Simulation summary

## RuMo (R-3m)
r²SCAN results
resistivity times mean free path, ρλ (in the basal plane): 4.213 10⁻¹⁶ Ω m²
resistivity times mean free path, ρλ (along c): 6.135 10⁻¹⁶ Ω m²

## Al3CuCo (P3m1)
GGA-PBEsol results
resistivity times mean free path, ρλ (in the basal plane): 13.18 10⁻¹⁶ Ω m²
resistivity times mean free path, ρλ (along c): 24.42 10⁻¹⁶ Ω m²
Poisson's ratio (Hill average): 0.231
longitudinal speed of sound in a polycrystal: 7.160 km/s
transverse speed of sound in a polycrystal: 4.234 km/s
elastic Debye temperature: 581.9 K

## SnCuPdSb (P3m1)
r²SCAN results
resistivity times mean free path, ρλ (in the basal plane): 9.643 10⁻¹⁶ Ω m²
resistivity times mean free path, ρλ (along c): 13.28 10⁻¹⁶ Ω m²

## C11b Ni2Ta
r²SCAN results
resistivity times mean free path, ρλ (in the basal plane): 12.41 10⁻¹⁶ Ω m²
resistivity times mean free path, ρλ (along c): 16.39 10⁻¹⁶ Ω m²

## WTiGe2Si2 (P4mm)
GGA-PBEsol results
resistivity times mean free path, ρλ (in the basal plane): 12.83 10⁻¹⁶ Ω m²
resistivity times mean free path, ρλ (along c): 20.08 10⁻¹⁶ Ω m²
Poisson's ratio (Hill average): 0.189
longitudinal speed of sound in a polycrystal: 6.449 km/s
transverse speed of sound in a polycrystal: 3.994 km/s
elastic Debye temperature: 539.2 K

## alpha-Al, -1.5% isotropic strain within the (001) plane
GGA-PBE results
resistivity times mean free path, ρλ (in the basal plane): 5.147 10⁻¹⁶ Ω m²
resistivity times mean free path, ρλ (along c): 4.941 10⁻¹⁶ Ω m²

## ordered Zr0.5Hf0.5N (P-6m2)
r²SCAN results
resistivity times mean free path, ρλ (in the basal plane): 28.95 10⁻¹⁶ Ω m²
resistivity times mean free path, ρλ (along c): 6.846 10⁻¹⁶ Ω m²
Poisson's ratio (Hill average): 0.252
longitudinal speed of sound in a polycrystal: 6.769 km/s
transverse speed of sound in a polycrystal: 3.896 km/s
elastic Debye temperature: 565.3 K

## δ′-NbN, -2% isotropic strain within the (0001) plane
r²SCAN results
resistivity times mean free path, ρλ (in the basal plane): 31.44 10⁻¹⁶ Ω m²
resistivity times mean free path, ρλ (along c): 22.46 10⁻¹⁶ Ω m²
energy relative to the unstrained cell: 21.32 meV/atom
mean in-plane stress, positive in tension: -16.48 GPa